Within DFT (PBE), antiperovskite Sr3SbN in Pm-3m is found to have a volume of 28.2 Å^3/atom.